According to DFT (r2SCAN), YNi5Si2 [Immm] has a reflectance at a wavelength of 450 nm of 52 %, a reflectance at a wavelength of 550 nm of 57 %, a reflectance at a wavelength of 633 nm of 62 % and a reflectance at a wavelength of 650 nm of 63 %.
At the hybrid DFT (HSE06) level, La3Tc2O10 [C2/m] shows a computed energy gap of 1.04 eV.
According to DFT (r2SCAN), LiTiO(AsO4) [Pnma, orthorhombic] has a rigidity modulus of 54.1 GPa, an elastic modulus of 138 GPa, a Poisson's ratio ν of 0.27, a D_calc of 3.78 g/cm^3, a bulk modulus under hydrostatic loading of 97.1 GPa and an elastic anisotropy (universal index) of 0.50.
At the DFT (r2SCAN) level, Ti2Ni3Cu2 [C2/m] shows a mean Bader effective charge QB of Ti of 1.40 e, a mean Bader effective charge QB of Ni of -0.55 e and a mean Bader effective charge QB of Cu of -0.57 e.
At the DFT (r2SCAN) level, Mo6Cr7 [R-3m, rhombohedral] shows a per-atom electron population of the occupied Mo(4d) states of 5.2, a barycentre of the filled part of the Mo 4d band referenced to the Fermi energy of -2.58 eV, a per-atom electron population of the occupied Cr(3d) states of 5.1 and a barycentre of the filled part of the Cr 3d band referenced to the Fermi energy of -2.12 eV.
According to DFT (r2SCAN), CaPd4GaSn2 [R-3m, rhombohedral] has a reflectance at a wavelength of 450 nm of 43 %, a reflectance at a wavelength of 550 nm of 55 %, a reflectance at a wavelength of 633 nm of 62 % and a reflectance at a wavelength of 650 nm of 64 %.
According to DFT (r2SCAN), Rb2U3HfO12 [R-3m] has an effective mass of electrons of 17.00 mₑ.
At the DFT (r2SCAN) level, V3AlN [Cmcm, orthorhombic] shows a minimum V–N interatomic distance of 1.97 Å and a minimum V–Al interatomic distance of 2.58 Å.
According to hybrid DFT (HSE06), SrLa2Co3O9 [P-1] has a computed band gap in one spin channel of 3.06 eV.
At the r²SCAN+U level, SrFeAlO4 [I-4, tetragonal] shows a Vzz(Sr) of 6.12 ×10²¹ V/m², a Sr quadrupolar asymmetry parameter ηQ of 0.01, a Sr quadrupolar coupling constant CQ (absolute value) of 45.1 MHz, a highest Sr NQR frequency of 7.52 MHz, a Vzz(Fe) of 6.28 ×10²¹ V/m² and a Fe quadrupolar asymmetry parameter ηQ of 0.01.
At the DFT (r2SCAN) level, Rb2La2PuO6 [C2/m, monoclinic] shows a hole effective mass mh* at 9° to the [10−1] axis of 28 mₑ and a mh* along b of 48 mₑ.
At the r²SCAN+rVV10 level, Yb(OH)2Cl [Pnma, orthorhombic] shows an incompressibility of 64 GPa.